{"formula": "hydroxylated (101) surface of α-cristobalite SiO2, 4.9 OH nm⁻², all single silanols", "case": "reaction O-H* + Ni(EtCp)2 → O-Ni(EtCp)* + EtCpH (first ligand exchange), 1.63 nm² cell", "xc": "HSE06-D3(BJ)//r2SCAN+rVV10", "remark": "r2SCAN+rVV10 missed its lab check on barriers; a higher saddle may lie on the way", "barrier height referenced to the adsorbed state [eV]": 0.95, "apparent barrier referenced to separated reactants [eV]": 0.05, "reverse barrier height with respect to the products in their adsorbed state [eV]": 0.49, "overall energy barrier including desorption (largest rise from any state to a later one) [eV]": 1.04}
{"formula": "otherwise H-terminated Ge(001)-(2×1)", "case": "reaction GeCl3* + H* → GeCl2* + HCl(g) (elimination from an adsorbed fragment; the group's Cl leaves with the other site's H) at neighbouring atoms of two dimers in one row (Ge-GeCl3 and Ge-H), 2.56 nm² cell", "xc": "RPBE//r2SCAN+rVV10", "remark": "not checked against measurements; its electronic state is in doubt", "forward activation energy [eV]": 1.75}
{"formula": "Si(110):H (1 H per top Si)", "case": "etch step Br2(g) → Br (held as an anion, near the surface but with no covalent bond to it) + Br (on the site's own Si and its neighbour Si), with the surface's Si-Si (the named bond) parted (the first reaction of Br2 near the Si-Si chain bond of (*Si)(*SiH)SiBr2; once the site has reacted with 1 HBr), 1.25 nm² cell", "xc": "HSE06-D3(BJ)//r2SCAN+rVV10 with a ωB97M-V cluster correction", "remark": "r2SCAN+rVV10 missed its lab check on barriers; another bond may react more easily", "E_act (adsorbed reactants → TS) [eV]": 0.95, "ΔE‡ measured from the separated reactants [eV]": 0.63, "reverse barrier [eV]": 0.56, "ΔE‡_overall (maximum of Ej − Ei with state j after state i) [eV]": 0.95}
{"formula": "a-Al2O3 with 7.2 F atoms/nm²", "case": "etch step *AlF + *O + HF(g) + H2O(g) → *AlF-F + *O-H + H2O(g) (HF splitting its H-F bond over AlF and O, with H2O as the proton's relay), at a site with one Al that starts bonded to F at 1.78, O at 1.80, O at 1.88, O at 1.88 and O at 1.88 Å, 1.11 nm² cell", "xc": "rev-vdW-DF2//r2SCAN+rVV10", "remark": "not checked against measurements; a barrierless path may exist; a higher saddle may lie on the way; a lower path may exist; a surface atom is also pulled from its site; one patch of a glass that a learned potential made; one site of one small amorphous model; the saddle covers only a later part of the step; the surface is metastable, as it has a lower form", "energy barrier measured from the path's initial state [eV]": 0.26, "ΔE‡ measured from the separated reactants [eV]": -2.24, "overall energy barrier (largest increase from any state to a subsequent one, including desorption) [eV]": 1.15}
{"formula": "β-Si3N4(0001) with 6.0 NH2 and 6.0 NH per nm²", "case": "reaction Al-N-H* + TaCl5 → Al-N-TaCl4* + HCl (next cycle's ligand exchange; following N-H* + AlMe3 → N-AlMe2* + CH4 and then N-AlMe2* + NH3 → N-AlMe(NH2)* + CH4 and then N-AlMe(NH2)* + NH3 → N-Al(NH2)2* + CH4; the grafted Al is bonded to one N and two NH2 of the surface), 1.50 nm² cell", "xc": "rev-vdW-DF2//r2SCAN+rVV10", "remark": "r2SCAN+rVV10 missed its lab check on barriers; a higher saddle may lie on the way; other bonds change too", "E_act (adsorbed reactants → TS) [eV]": 0.98, "overall energy barrier including desorption (largest rise from any state to a subsequent one) [eV]": 1.23}